First-principles data

VRuP (space group F-43m) by WC (remark: doubtful: the gap is so narrow that the bands may be crossed or inverted) → calculated minimum direct band gap 1.234 eV